First-principles data

According to r²SCAN, Au on Si's site in Si2ON2 [Cmc21] (remark: the spin is unsure) has a m_loc(Au), q = +2, PAW-sphere projection of 0.16 μ_B, a m_loc(Au), q = 0, PAW-sphere projection of 0.26 μ_B and a m_loc(Au), q = -2, PAW-sphere projection of 0.40 μ_B.

At the HISS level, N on Si's site in diamond cubic Si [Fd-3m] (net spin 1 μB at charge 0 and 0 μB at charge -1) (remark: such values missed their lab check) shows a full width at half maximum of the emission band at 0 K for hole capture at charge -1 of 0.22 eV.

According to RPBE//rev-vdW-DF2, NH* + O* → OH* + N* on an Ni/Si-terminated NiSi(111) slab (remark: not checked against measurements) has a ΔE of reaction with adsorbates at infinite separation of 0.54 eV.

At the LAK level, Sc₃RuC₄ [Immm] (r2SCAN structure, axes a < b < c) (remark: the lattice has imaginary phonons at 295 K in one or more functionals) shows a ρ₀λ product along a (constant mean free path approximation) of 20.0 ×10⁻¹⁶ Ω m², a product of bulk resistivity and electron mean free path for current along b, with constant mean free path of 13.7 ×10⁻¹⁶ Ω m², a resistivity–mean free path product for transport along c, constant-λ approximation of 74.2 ×10⁻¹⁶ Ω m² and a ρλ product (constant mean free path, from the direction-averaged conductivity) of 22.0 ×10⁻¹⁶ Ω m².